Calculated properties

| crystal | symmetry | case | method | remark | result |
|---|---|---|---|---|---|
| cubic Ta | Im-3m | strained along the (100) plane normal, no lateral cell relaxation | RPBE | the structure may change to another form before the highest stress; past the first instability in r2SCAN | true tensile stress at 69% strain 31.5 GPa |
| cubic Al2Pt | Fm-3m | CaF2-type, under uniaxial tensile stress along [100] | RPBE | past the first instability in r2SCAN | true tensile stress at 40% strain 29.2 GPa; true tensile stress at 42.5% strain 30.4 GPa; true tensile stress at 45% strain 31.3 GPa; true tensile stress at 47.5% strain 31.9 GPa; true tensile stress at 50% strain 32.3 GPa; true tensile stress at 52.5% strain 32.5 GPa |
| cubic NTi | Fm-3m | strained along the (111) plane normal, no lateral cell relaxation | RPBE | past the first instability in r2SCAN | true tensile stress at 15% strain 53.8 GPa; true tensile stress at 18% strain 61.0 GPa; true tensile stress at 21% strain 67.2 GPa; true tensile stress at 24% strain 72.6 GPa; true tensile stress at 27% strain 77.2 GPa; true tensile stress at 30% strain 81.0 GPa |
| monoclinic HfO2 | P2_1/c | baddeleyite, a < b < c, β = 100°, uniaxial tensile stress along [101] | DFT (PBEsol) | - | true tensile stress at 10% strain 1.58 GPa |
| cubic Ir | Fm-3m | stretched along [110], otherwise unconstrained | DFT (r2SCAN) | past the first instability in r2SCAN | true tensile stress at 8.8% strain 30.0 GPa; true tensile stress at 10% strain 30.3 GPa; true tensile stress at 11.2% strain 29.9 GPa; true tensile stress at 12.5% strain 28.5 GPa |
| GaN | P6_3mc | ordered alloy with Al substituting for 1 of 6 Ga atoms, wurtzite, charge-neutral Ga5AlN6 supercell, space group P31m, uniaxial tension along [0001], other stress components relaxed | DFT (r2SCAN) | - | true tensile stress at 13.6% strain 35.8 GPa; true tensile stress at 15% strain 35.0 GPa; true tensile stress at 17.5% strain 26.1 GPa |
| orthorhombic Si2Ti | Fddd | C54 crystal, b axis shortest and c longest, stretched parallel to [110], all but the axial stress relaxed | RPBE | - | true tensile stress at 15% strain 21.3 GPa; true tensile stress at 15.8% strain 21.4 GPa; true tensile stress at 16.2% strain 21.3 GPa; true tensile stress at 16.9% strain 20.9 GPa; true tensile stress at 17.5% strain 20.2 GPa |
| cubic Ge | Fd-3m | tensile axis [100], superimposed isotropic tension held at 2 GPa, remaining stresses relaxed, with the hydrostatically expanded crystal as the stress and strain reference | RPBE | - | true tensile stress at 1% strain 0.77 GPa; true tensile stress at 2.5% strain 1.89 GPa; true tensile stress at 5% strain 3.71 GPa; true tensile stress at 7.5% strain 5.43 GPa; true tensile stress at 10% strain 6.92 GPa; true tensile stress at 12.5% strain 8.16 GPa |